{"compound": "Al4Ir6Rh3Ag3", "space_group": "No. 8", "method": "DFT (PBEsol)", "mean distance from the Ir site to its first shell of neighbours [Å]": 2.751}
{"compound": "GaCoFeRu", "space_group": "No. 111", "method": "DFT-LDA", "density of states within about 0.4 eV of the Fermi level [states/eV per atom]": 0.764, "spin polarisation near the Fermi level [%]": 11.68, "largest spin moment on one atom [μB]": 2.723}